Calculated properties

Crystal, Case, Functional, Remark, Ru-C bond length (min) [Å], Longest Ru–C bond length [Å], z coordinate relative to the highest non-hydrogen atom of the slab without adsorbate [Å]
pristine Cu2O (111) facet, "Ru atom (bonded to 10 C) of intact adsorbed Ru(EtCp)2, adsorbate coverage of 0.81 per nm²", r2SCAN+rVV10, "another termination may be more stable; the surface is metastable, as it has a lower form", 2.16, 2.20, 3.6
hydroxylated α-Al2O3(0001) surface with 15.3 bridging OH groups per nm², "Ru atom (in a molecule with no bond to the surface; bonded to 10 C) of intact adsorbed Ru(EtCp)2, adsorbate coverage of 0.73 per nm²", r2SCAN+rVV10, -, 2.17, 2.20, 3.9